Simulation summary

crystal, space group, method, energy of mixing from ScTe3 and ScS3 in the Cmcm structure [meV/atom]
ScTeS2, P21/m, r2SCAN+D3(BJ), -86.32